Computed values

1. A-type La2O3, Al_La-F_O, charge 0, spin 1/2, on the O site with 6 La at a mean 2.73 Å, about C1 symmetry, nucleus: F with 5 La at 2.56 to 2.91 Å and 1 O at 2.94 Å, part of the defect, 2.72 Å from the atom with the most spin: PBEsol on HSE06 geometries (remark: the cell is far too small for this state; in a test radical the isotropic part was over 25% off the all-electron value) isotropic ¹⁹F hyperfine coupling a 7.57 MHz, axial ¹⁹F hyperfine coupling b (A∥ = a + 2b) 0.40 MHz
2. O4 Si1 Zr1 (No. 141), F_O-V_O, charge -2, spin 1/2, about Cs symmetry, nucleus: F with 2 Zr at 2.08 to 2.26 Å, part of the defect, 4.32 Å from the atom with the most spin: PBEsol on HSE06 geometries (remark: in a test radical the isotropic part was over 25% off the all-electron value) isotropic ¹⁹F hyperfine coupling a -24.7 MHz, axial ¹⁹F hyperfine coupling b (A∥ = a + 2b) -2.51 MHz